First-principles data

We ran r2SCAN on RbNpV2O8 in C2/m and found that its magnetisation is 0.10 T.